Computed values

According to MACE-MPA-0 (machine-learned potential), Al6CuRu2 (space group C2/m) (C2/m ordering) has an isotropic aggregate V_S of 2.840 km s⁻¹ and a θ_D^el of 371.1 K. According to HSE06 hybrid DFT, GaAl2Zn3Co6 (space group Cmmm) has a theoretical bandgap of 0.00 eV. At the EAM (force field) level, Cu3Au4 (space group Immm) (remark: doubtful: it relaxed to a cell whose proportions differ from the given one's by over 8%) shows a lowest optical-branch frequency at the BZ center (negative for an imaginary mode) of 38.25 1/cm. At the HSE06+D3(BJ) level, oxygen (space group C2/m) (under an applied pressure of 3 GPa) (remark: doubtful) shows an electron effective mass m* of 1.20 mₑ.